{"compound": "Ca3Bi2O", "space_group": "Pbam", "method": "r2SCAN+rVV10", "calculated bandgap energy [eV]": 0.00}
{"compound": "PN2H", "space_group": "P212121", "method": "DFT (r2SCAN)", "mass density [g/cc]": 2.57, "E_compound − E_competing phases [meV atom⁻¹]": -52, "cohesive energy [eV/atom]": 4.30}
{"compound": "Nd2Zr2O7", "space_group": "#227", "method": "DFT (r2SCAN)", "remark": "4f moments left out", "magnetization M [μ_B/atom]": 0.00}
{"compound": "Ti2VO4", "space_group": "#9", "method": "hybrid DFT (HSE06)", "calculated bandgap energy [eV]": 1.46}
{"compound": "MnCo4Pb6", "space_group": "#8", "system": "double counting: fixed, kelvin: 600", "method": "r2SCAN+DMFT at 600 K with a fixed double counting", "magnetic-ion contribution to the states at the poorer edge of the DMFT gap (0 if there is no gap or a wide band sets it) [%]": 0.00}
{"compound": "Ti6PtSb", "space_group": "#200", "system": "(100)-oriented surface", "method": "DFT (r2SCAN)", "surface energy per unit area [J/m²]": 1.90}
{"compound": "La3Ta2N6", "space_group": "#139", "system": "(001)-oriented surface", "method": "DFT (r2SCAN)", "surface energy per unit area [J/m²]": 1.09}
{"compound": "CaFeB", "space_group": "#129", "system": "(001)-oriented surface", "method": "r2SCAN+rVV10", "workfunction [eV]": 3.42}